Simulation summary

1. PtLa (110) [Fm-3m], slab thickness = 8.4 Å: sX-LDA (remark: doubtful: it includes the strain energy of another functional's geometry) surface energy per unit area 1.1 J/m^2
2. BiBaLi (11-20) [P6_3/mmc], slab thickness = 9.9 Å: SevenNet-0 (machine-learned potential) surface energy per unit area 0.5 J/m^2
3. NiCoRu2 (11-20) [P-6m2], slab thickness = 3.9 Å: r2SCAN meta-GGA (remark: doubtful: it includes the strain energy of another functional's geometry) surface energy per unit area 2.7 J/m^2
4. Al2SbBi [I-42d], (110) surface, 17.7 Å film: vdW-DF2 (remark: doubtful: it includes the strain energy of another functional's geometry) surface energy per unit area 0.5 J/m^2
5. HfScP2 (110) [I4_1/amd], slab thickness = 7.4 Å: HSE06 hybrid DFT (remark: doubtful: it includes the strain energy of another functional's geometry) surface energy per unit area 1.7 J/m^2
6. CuAlF6 [R-3], (11-20) surface, 7.3 Å film: SevenNet-l3i5 (machine-learned potential) surface energy per unit area 0.4 J/m^2
7. InAgIrMg (110) [F-43m], slab thickness = 9.1 Å: PET-OMAD-S (machine-learned potential) surface energy per unit area 1.1 J/m^2
8. InGa3N2As2 [R3m], (11-20) surface, 9.1 Å film: DFT-LDA (remark: doubtful: it includes the strain energy of another functional's geometry) surface energy per unit area 0.1 J/m^2
9. PdCo4Mn (110) [P2/m], slab thickness = 8.9 Å: SevenNet-l3i5 (machine-learned potential) surface energy per unit area 1.7 J/m^2
10. InCu3 (100) [I4/mmm], slab thickness = 9.5 Å: r2SCAN meta-GGA surface energy per unit area 1.3 J/m^2
11. Na2HOBr (010) [P2_1/m], slab thickness = 5.6 Å: HSE06 hybrid DFT surface energy per unit area 0.3 J/m^2
12. WRhPtNi [I-4m2], (100) surface, 3.8 Å film: DFT (PBEsol) surface energy per unit area 2.9 J/m^2
13. SrLiP (11-20) [P6_3/mmc], slab thickness = 6.5 Å: AM05 (remark: doubtful: it includes the strain energy of another functional's geometry) surface energy per unit area 1.0 J/m^2
14. MgGa2SiN4 [I-42m], (100) surface, 4.5 Å film: PBEsol+D3(BJ) (remark: doubtful: it includes the strain energy of another functional's geometry) surface energy per unit area 3.7 J/m^2
15. Au3In3Sn [R-3], (0001) surface, 11.3 Å film: PET-OMat-S (machine-learned potential) surface energy per unit area 0.3 J/m^2
16. In2CuNi2 (11-20) [P3m1], slab thickness = 6.3 Å: r2SCAN meta-GGA surface energy per unit area 1.2 J/m^2
17. ordered Ga2Se1.5Te1.5 (010) [Cm], slab thickness = 6.1 Å: HSE06 hybrid DFT surface energy per unit area 0.3 J/m^2
18. AlIrMnNb (110) [F-43m], slab thickness = 6.4 Å: PET-OMat-S (machine-learned potential) surface energy per unit area 2.1 J/m^2
19. ScAuSnS2Se [Cmcm], (010) surface, 7.0 Å film: r²SCAN+SOC (remark: doubtful: it includes the strain energy of another functional's geometry) surface energy per unit area 0.2 J/m^2
20. GaNi2AgF8 (100) [Cmmm], slab thickness = 10.0 Å: WC (remark: doubtful: it includes the strain energy of another functional's geometry) surface energy per unit area 0.6 J/m^2
21. ordered Ga0.6Al0.4P0.8Sb0.2 (010) [Cm], slab thickness = 7.9 Å: r2SCAN meta-GGA (remark: doubtful: the cell isn't fully relaxed) surface energy per unit area 0.8 J/m^2
22. ordered Cd0.2Zn0.8S (100) [Imm2], slab thickness = 5.8 Å: r²SCAN+D3(BJ) surface energy per unit area 0.7 J/m^2
23. Hf3Si2 (100) [P4/mbm], slab thickness = 14.0 Å: BEEF-vdW (remark: doubtful: it includes the strain energy of another functional's geometry) surface energy per unit area 2.5 J/m^2
24. ordered Cd0.5Zn0.5O (010) [Pna2_1], slab thickness = 13.7 Å: DFT-LDA (remark: doubtful: it includes the strain energy of another functional's geometry) surface energy per unit area 1.1 J/m^2
25. CrTaN (10-10) [P31m], slab thickness = 13.1 Å: HSE06 hybrid DFT (remark: doubtful: it includes the strain energy of another functional's geometry) surface energy per unit area 0.4 J/m^2
26. Ga2Ni2Ca (100) [I4/mmm], slab thickness = 6.1 Å: DFT (PBEsol) surface energy per unit area 1.2 J/m^2
27. Sn2Pd6Si (10-10) [P-62m], slab thickness = 6.0 Å: vdW-DF-cx (remark: doubtful: it includes the strain energy of another functional's geometry) surface energy per unit area 1.6 J/m^2
28. Ga6NiLa2 (111) [Fm-3m], slab thickness = 10.2 Å: HSE06 hybrid DFT (remark: doubtful: it includes the strain energy of another functional's geometry) surface energy per unit area 1.2 J/m^2
29. IrTaTi2 (110) [P4/mmm], slab thickness = 4.4 Å: r2SCAN meta-GGA surface energy per unit area 2.2 J/m^2
30. Cu4Ni4Pd (001) [I4/mmm], slab thickness = 5.3 Å: EAM (force field) surface energy per unit area 1.6 J/m^2
31. Ti2HfGeO8 (010) [Immm], slab thickness = 9.7 Å: r²SCAN+D3(BJ)-ATM surface energy per unit area 1.3 J/m^2
32. InAg2MgBa (100) [I-4m2], slab thickness = 9.0 Å: DFT (PBEsol) surface energy per unit area 0.7 J/m^2